* Fe6CoPt in Pmmm, #47, Ag_Pt, 1 in 4: r²SCAN DOS within ~0.4 eV of EF 0.497 states/eV per atom, electron spin polarization in an energy window around EF -46.86 %, net μ_spin per cell 76.02 μB, largest local magnetic moment (spin contribution) 3.034 μB